{"compound": "wurtzite-type AlN with scandium on 50% of the cation sites, filling adjoining basal planes sequentially", "system": "Al24Sc24N48 supercell, zero stress, monodomain", "method": "DFT-LDA", "elastic constant C11 [GPa]": 282, "elastic constant C12 [GPa]": 127, "elastic constant C13 [GPa]": 142, "elastic constant C33 [GPa]": 204, "elastic constant C44 [GPa]": 69}
{"compound": "wurtzite ZnO with Sc on 4.17% of the cation sites and compensating vacancies on 2.08% of the cation sites", "system": "stress-free, one quasi-random Zn45Sc2O48 cell, single domain", "method": "GGA-PBEsol", "remark": "not checked against measurements", "elastic constant C11 [GPa]": 188, "elastic constant C12 [GPa]": 115, "elastic constant C13 [GPa]": 97, "elastic constant C33 [GPa]": 157, "elastic constant C44 [GPa]": 35}